Calculated properties

HfFeGaH (space group P4/nmm), double counting: fixed, bands: r2scan, kelvin: 600 / r2SCAN+DMFT at 600 K with a fixed double counting / magnetic ions' share of the states at the poorer edge of the gap by DMFT, taken as 0 if there is no gap or a wide band sets it 0.00 %
Mn16 Nb7 Sn8 Ta1 (space group Fm-3m), double counting: fixed, bands: pbesol, kelvin: 600 / PBEsol+DMFT at 600 K with a fixed double counting / magnetic ions' share of the states at the poorer edge of the gap by DMFT, taken as 0 if there is no gap or a wide band sets it 0.00 %
Co2 Hf1 Si1 (space group Fm-3m), double counting: fixed, kelvin: 600 / r2SCAN+DMFT at 600 K with a fixed double counting / magnetic ions' share of the states at the poorer edge of the gap by DMFT, taken as 0 if there is no gap or a wide band sets it 0.00 %
Fe2 Nb3 Pd1 (space group Fd-3m), double counting: fixed, bands: r2scan, kelvin: 600 / r2SCAN+DMFT at 600 K with a fixed double counting / magnetic ions' share of the states at the poorer edge of the gap by DMFT, taken as 0 if there is no gap or a wide band sets it 0.00 %
Ge1 Si1 Ti1 (space group Cmcm) / PBEsol+DMFT at 600 K with a fixed double counting / magnetic ions' share of the states at the poorer edge of the gap by DMFT, taken as 0 if there is no gap or a wide band sets it 0.00 %
Al1 Fe1 Sc1 (space group Imma), double counting: fixed, bands: r2scan, kelvin: 600 / r2SCAN+DMFT at 600 K with a fixed double counting / magnetic ions' share of the states at the poorer edge of the gap by DMFT, taken as 0 if there is no gap or a wide band sets it 0.00 %
Fe1 Pt6 Tm1 (space group P4/mmm), double counting: fixed, bands: pbesol, kelvin: 600 / PBEsol+DMFT at 600 K with a fixed double counting (remark: 4f levels left out; 4f moments left out) / magnetic ions' share of the states at the poorer edge of the gap by DMFT, taken as 0 if there is no gap or a wide band sets it 0.00 % / mean lasting moment of the Fe atoms by DMFT 3.00 μB
Co6 Pt1 Rh1 (space group Fm-3m), double counting: fixed, bands: pbesol, kelvin: 600 / PBEsol+DMFT at 600 K with a fixed double counting / magnetic ions' share of the states at the poorer edge of the gap by DMFT, taken as 0 if there is no gap or a wide band sets it 0.00 %
La2TcC2 (space group Pnma) / r2SCAN+DMFT at 600 K with a fixed double counting / magnetic ions' share of the states at the poorer edge of the gap by DMFT, taken as 0 if there is no gap or a wide band sets it 0.00 %
rutile niobium dioxide / PBEsol+DMFT at 600 K / magnetic ions' share of the states at the poorer edge of the gap by DMFT, taken as 0 if there is no gap or a wide band sets it 0.00 %
N7 Ni1 Ti6 (space group R-3) / PBEsol+DMFT at 600 K with a fixed double counting / magnetic ions' share of the states at the poorer edge of the gap by DMFT, taken as 0 if there is no gap or a wide band sets it 0.00 %
MgV4O10 (space group P-1) / r2SCAN+DMFT at 600 K / magnetic ions' share of the states at the poorer edge of the gap by DMFT, taken as 0 if there is no gap or a wide band sets it 64 %